Calculated properties

(CH3)3CN ligand dissociation Mo((CH3)3CN)2Cl2* → Mo((CH3)3CN)Cl2* + (CH3)3CN* on molybdenum(110) at an Cl precoverage of 6.8 nm⁻², 1.75 nm² cell by optB88-vdW//rev-vdW-DF2 (remark: the same calculation in rev-vdW-DF2 missed its lab check on clean surfaces' barriers) → energy of the transition state relative to the gas-phase reactant -1.26 eV, energy of the transition state less that on the clean surface, both relative to the gas 3.82 eV
the reaction CH3CH2I* → C2H5* + I* on Ir(111) precovered with 7.8 CO per nm², 1.03 nm² cell by RPBE//rev-vdW-DF2 (remark: the barrier may be too high, as the path starts above the reactants' lowest state; the layer rearranges into a higher form than its reference, and a lower one may exist; any barrier to entering the layer is left out; further bonds break past the saddle) → energy of the transition state relative to the gas-phase reactant 2.02 eV
dmbd (2,3-dimethylbutadiene) H-loss step Ru(dmbd)(CO)3* → Ru(CH3C(CH)C(CH2)CH3)(CO)3* + H* on Ru(10-15) precovered with 5.9 CO per nm², 1.69 nm² cell, dmbd: 2,3-dimethylbutadiene by r2SCAN+rVV10//rev-vdW-DF2 (remark: the same calculation in rev-vdW-DF2 missed its lab check on clean surfaces' barriers; any barrier to entering the layer is left out) → energy of the transition state relative to the gas-phase reactant -4.41 eV
reaction Rh(acac)(cod)* → Rh(cod)* + acac* on Rh(211) precovered with 7.9 NH per nm², 1.78 nm² cell, acac: acetylacetonate, cod: 1,5-cyclooctadiene by r2SCAN+rVV10//rev-vdW-DF2 (remark: the same calculation in rev-vdW-DF2 missed its lab check on clean surfaces' barriers; any barrier to entering the layer is left out; the slab's lower magnetic state isn't used) → energy of the transition state relative to the gas-phase reactant -0.67 eV